Calculated properties

When RhZn2In (I-4m2) is calculated with r2SCAN, the interband ε2 (0.5 eV) is 7.6, the interband ε2 (0.75 eV) is 9.3, the interband ε2 (1 eV) is 14, the interband ε2 (1.25 eV) is 22, the interband ε2 (1.5 eV) is 17 and the interband ε2 (2 eV) is 17.
We ran r2SCAN+rVV10 on NH4LiPO3F (#14) and found that its elastic constant (C46) is -4.9 GPa.
When BiAuOTe (P4/nmm) is calculated with r2SCAN, the electron mass (in the ab plane) is 0.13 m_e and the electron mass (along c) is 2.5 m_e.
When MgVRhIr (F-43m) is calculated with r2SCAN, the interband ε2 (3 eV) is 22 and the interband ε2 (5 eV) is 8.8.